[DFT-PBEsol] TaNb₃Ni₁₆Al₄ (No. 215) (remark: doubtful: the cell and its end members may not have kept one structure): alloy formation enthalpy from the F4̄3m parent compounds NbNi₄Al and TaNi₄Al = -0.239 meV/atom